Simulation summary

Task: estimate the DFT-r2SCAN result for a C_Si-F_i pair in silicon (Si) (total magnetic moment 0 μB for q = +1 and 1 μB for q = 0) (remark: one charge is never the lowest (negative U)).
Answer: total mass-weighted distortion ΔQ (+1/0) 1.23 amu^½ Å and largest atomic displacement between the +1 and 0 charge states 0.16 Å